(1 1 0) NiCoFe2 surface in P4/mmm, No. 123, 4.1 Å film; revPBE; work function 4.4 eV
ordered Si0.25Ge0.75O2 in C2, No. 5; DFT-PBEsol; formation energy -1.9 eV per atom